Simulation summary

Crystal  Method  Remark  Thermochemical threshold energy at 0 K [eV]
the gas-phase dissociative electron attachment e⁻ + Ni(CO)4 → Ni(CO)3⁻ + CO  B2GP-PLYP-D3(BJ)//ωB97X-D3(BJ)  not checked against measurements; the double hybrid and the other functionals disagree; spin-contaminated  0.78
gas-phase dissociative electron attachment e⁻ + Hf(NMe2)(OMe) → Hf(NMe2) + OCH3⁻  ωB97M-V//ωB97X-D3(BJ)  not checked against measurements  3.63
dissociative electron attachment to gas-phase GeH2FCl yielding F⁻ and GeH2Cl  r2SCAN-D4//ωB97X-D3(BJ)  not checked against measurements  2.01
e + ZnH(NiPr2) → NiPr2 + ZnH+ + 2e (dissociative ionization, gas phase)  r2SCAN-D4//ωB97X-D3(BJ)  not checked against measurements  11.01
gas-phase dissociative attachment (e + Sn(NH2)3 → NH2 + Sn(NH2)2⁻)  B2GP-PLYP-D3(BJ)//ωB97X-D3(BJ)  not checked against measurements  1.11
the gas-phase dissociative electron attachment e⁻ + CrBr → Cr + Br⁻  B2GP-PLYP-D3(BJ)//ωB97X-D3(BJ)  not checked against measurements  0.09
the gas-phase dissociative electron attachment e⁻ + AsH2(OH) → AsH2 + OH⁻  B2GP-PLYP-D3(BJ)//ωB97X-D3(BJ)  not checked against measurements  1.49
gas-phase dissociative electron attachment e⁻ + GaCl(NEt2) → GaCl + NEt2⁻  r2SCAN-D4//ωB97X-D3(BJ)  not checked against measurements  0.23